First-principles data

Compound & Space group & Case & Functional & Remark & Result \\
\hline
Ca$_{2}$CoPd$_{2}$Si & C2/m & (310) face, non-spin-polarized & GGA-PBEsol & - & work function Φ 3.4 eV \\
B6C2F12 & R-3 & - & rev-vdW-DF2 & - & cell volume per atom 13 A^3/atom \\
NbP$_{2}$Se$_{7}$ & Cccm & non-spin-polarized & r²SCAN+rVV10 & - & calculated band gap E$_{g}$ 0.5 eV \\
BaLaSbO$_{5}$ & P2$_{1}$/c & - & r²SCAN & - & cell volume per atom 16 A^3/atom \\
NbCoPd$_{7}$ & Imm2 & double counting: fixed, bands: r2scan, kelvin: 600 & r²SCAN+DMFT at 600 K with a fixed double counting & - & magnetic-ion PDOS normalized to the total DOS at the poorer DMFT gap edge (0 when the gap is absent or determined by a wide band) 0.00 % \\
Mn2WSi & Fm-3m & - & r²SCAN & - & shear modulus of elasticity 158 GPa; modulus of elasticity in tension 404 GPa \\
Zr$_{7}$B$_{8}$N$_{3}$ & R3m & - & r²SCAN & - & density 6.50 g/cm3; energy above the convex hull of competing phases 15 meV atom⁻¹; E$_{coh}$ 7.11 eV atom⁻¹; DOS at the Fermi level 0.15 per eV per atom \\
Hf5Co8Rh2In5 & I4/m & - & r²SCAN & - & shear modulus of elasticity 87 GPa; modulus of elasticity in tension 219 GPa \\
Ti4CoPd11 & Amm2 & - & GGA-PBEsol & - & density 10.38 g/cm3; energy above the convex hull of competing phases 23 meV atom⁻¹; DOS at the Fermi level 0.29 per eV per atom \\
CoIr$_{2}$S$_{5}$ & P$\bar{1}$ & - & r²SCAN+rVV10 & - & cell volume per atom 15 A^3/atom \\
Sc2SnTe5 & P-1 & - & r²SCAN+rVV10 & - & net spin moment 0.0 μB/atom \\
Ti3PbN & Pm-3m & - & r²SCAN & - & shear modulus of elasticity 72 GPa; modulus of elasticity in tension 183 GPa \\
RbAg(NO$_{3}$)F & P$\bar{6}$m2 & (11$\bar{2}$0) face & r²SCAN & - & ionisation energy 5.2 eV \\
In$_{5}$BiSe & P$\bar{1}$ & - & r²SCAN+rVV10 & - & net spin moment 0.0 μB/atom \\
Mo$_{4}$CrMnFe$_{2}$Pt$_{8}$ & P4/mmm & - & r²SCAN & the magnetic order is undecided & max. atomic moment 3.94 μ_B; J$_{s}$ 0.33 T; absolute DOS spin polarization at E$_{F}$ 9 %; energy of the lowest non-ferromagnetic order relative to the ferromagnetic state -183 meV per magnetic atom \\
cubic perovskite BaOsO$_{3}$ & - & - & r²SCAN, at 300 K with vibrations & - & r2SCAN volume at 300 K including vibrational effects 13.21 A^3/atom \\